Computed values

TASK gives interstitial H near the interface of orthorhombic HfO2(100) on amorphous SiO2 (1.8 Å into the amorphous SiO2 from interface 1, bonded to 1 O at charge +1, bonded to 1 Si at charge -1) (remark: one site in one model; a metastable level in HSE06; the H stays a proton, with its electrons on the stack's own atoms; the same calculation in HSE06 missed its lab check) a transition level above valence band of orthorhombic HfO2 (+1/0) of 4.73 eV and a transition level above valence band of orthorhombic HfO2 (0/-1) of 1.21 eV.